- Ca1 Li1 Nb1 O6 Pb1 (F4̄3m): PBEsol (remark: without LO-TO splitting) top optical phonon 869 cm-1
- CSi3 (R3m), +1.2% biaxial strain in the (0001) plane: GFN1-xTB (tight binding) calculated band gap 0.0 eV
- Co3 Ge2 Mg1 O8 (P3̄m1): PBE+U lattice constant a 6.056 Å, lattice constant c 5.048 Å
- tungsten molybdenum oxide WMo₃O₁₂ (Pm), +0.75% shear, axes [010] and [100]: LDA calculated smallest direct gap 2.145 eV
- sodium tantalum niobium oxide Na₂TaNbO₆ (P4/mmm), uniaxially strained by -1.5% along [100]: PBEsol volume 12 Å³/atom
- CuZr intermetallic (Cm), biaxial ε_∥ = +1.2%, (100) plane: MACE-MPA-0 (machine-learned potential) volume 18 Å³/atom
- V2InSe2O10 (P1): PBE+U lattice constant a 5.561 Å, lattice constant b 5.592 Å, lattice constant c 8.680 Å
- MnMoGa2 (P21/m): MACE-MPA-0 (machine-learned potential) bulk modulus 114 GPa